Calculated properties

compound & space group & method & density ρ [g/cm3] & decomposition energy (negative if stable) [meV atom⁻¹] & atomization energy per atom [eV/atom] \\
\hline
NaAcS2 & R-3m & r2SCAN+rVV10 & 4.84 & 6 & 4.89 \\